Computed values

a-InGaZnO4 (cooling rate 3 K/ps), O atom (bonded to 3 In; 3.71 Å from the defect) at interstitial H (charge -1; as a hydroxyl; nearest metals In at 2.5 Å, In at 2.5 Å, In at 2.7 Å, Zn at 2.8 Å and Zn at 2.8 Å) by HSE06 on r2SCAN geometries (remark: such values missed their lab check; a learned potential made the glass; it may ionize in a larger cell; metals trap two of the electrons, and in HSE06 such forms are almost never as stable as charge +1; includes a lasting rearrangement of the glass) => ¹⁷O quadrupolar coupling constant C_Q 3.58 MHz